Computed values

Task: estimate the r2SCAN+rVV10//rev-vdW-DF2 result for CH3NHC* on Ru(10-11) (remark: the same calculation in rev-vdW-DF2 missed its lab check).
Answer: formation energy relative to CH4(g), NH3(g) and H2(g) 1.10 eV

Q: What does HSE06 on r2SCAN geometries give for an O atom (bonded to 2 Ga and 1 Zn at 1.87 to 2.00 Å) in InGaZnO4 with an amorphous structure (defect-free quenched configuration #1) (remark: such values missed their lab check; a learned potential made the glass)?
A: The oxygen-17 quadrupolar coupling C_Q is 5.64 MHz.

Q: What does optB88-vdW//r2SCAN+rVV10 give for the reaction O-H* + Hf(MeCp)2Me(OMe) → O-Hf(MeCp)2(OMe)* + CH4 (Hf(MeCp)2Me(OMe) = methoxo(methyl)bis(methylcyclopentadienyl)hafnium) at a full inhibitor layer of butylphosphonic acid (bound by BuPO3H2 + OH* → PC4H10O3* + H2O; 3.3 per nm²) on amorphous HfO2 film surface with an areal OH density of 6.7/nm² (1.19 nm² supercell) (remark: not checked against measurements; a spectator ligand has slipped on or left its metal; an unconfirmed saddle; one patch of a glass that a learned potential made)?
A: The ΔE_TS (vs. separated reactants) is 1.33 eV, the ΔE‡ (from the adsorbed state) is 2.51 eV and the TS energy on the inhibited surface relative to that on the uninhibited surface, each at its best site is 1.98 eV.

Task: estimate the r2SCAN+rVV10 result for AlMe2Cl adsorbed on α-quartz SiO2(0001) with 9.7 F per nm² (0.70 intact molecules per nm²) (remark: at best metastable, as a reacted form is lower in r2SCAN+rVV10).
Answer: surface preparation energy (distortion to the adsorption geometry) 0.08 eV, deformation energy of the adsorbate 0.06 eV, interaction energy (E_int) of the distorted fragments, adsorbate and surface -0.70 eV and nonlocal dispersion contribution to the adsorption energy -0.25 eV

Q: What does HSE06//r2SCAN+rVV10 give for β-Si3N4(0001) with 6.0 OH and 6.0 NH per nm² (remark: this level lies at the slab's back; the surface is metastable, as it has a lower form; a thin slab's edges, which may be those of its other face)?
A: The absolute CBM position (vacuum level at 0) is -2.17 eV.

Q: What does HSE06 ΔSCF on r2SCAN+rVV10 geometries give for a Cl atom (bonded to Si of the surface; one of 2 alike) of reacted SnCl4 (split into Cl2Sn (on Si) and 2 × Cl (on Si)) on clean Si(100)-p(2×2) with buckled dimers (θ = 0.85 nm⁻²) (remark: not checked against measurements; other products may be lower)?
A: The Cl 2p3/2 core-level shift with respect to Sn-bound Cl in gaseous SnCl4 is -2.18 eV.

Q: What does r2SCAN+rVV10//rev-vdW-DF2 give for the MoHOF3 + H → MoOF3 + H2 reaction with all species adsorbed on Mo(110) (remark: the same calculation in rev-vdW-DF2 missed its lab check; only an estimate, as no saddle converged)?
A: The E_a relative to separately adsorbed reactants is 0.94 eV.